HSE12s gives a Pd5Au(010) slab [C2/m, No. 12] (t_film = 8.3 Å) an electron work function of 4.6 eV.
r2SCAN meta-GGA gives a neutral Ti vacancy (V_{Ti}) (site 3 of 3) in RbTi5Se8 [C2/m, No. 12] (simulation box of 28 atoms) an average DOS within approximately ±0.4 eV of the Fermi level of 0.581 states/eV per atom.
DFT (PBEsol) gives Pt4Cu3Al3 [P3m1, No. 156] a formation energy from the elements of -0.5 eV per atom.
DFT-LDA gives an As-on-Si substitution (As_{Si}) in V3C2Si [P6_3/mmc, No. 194] (1-in-8 replacement) an average DOS within approximately ±0.4 eV of the Fermi level of 0.716 states/eV per atom.
HSE06 hybrid DFT predicts that a Sr-on-La substitution (Sr_{La}) (14-fold site) in La5AgPb3 [P6_3/mcm, No. 193] (1-in-20 replacement) has an energy of substitution of 0.2 eV.
DFT (PBEsol) gives a Pb-on-Bi substitution (Pb_{Bi}) in Cu2BiO4 [C2/c, No. 15] (1-in-4 replacement) (remark: doubtful: it relaxed to a cell whose proportions differ from the given one's by over 8%) an energy of substitution of 0.8 eV.
v2-sregTM gives Ag3Sn [P6_3/mmc, No. 194] an average DOS within approximately ±0.2 eV of the Fermi level of 0.278 states/eV per atom.
DFT (PBEsol) predicts that Cs2Li2TiTe4 [P2] has an orientationally averaged effective hole mass (harmonic average) of 0.648 m_e.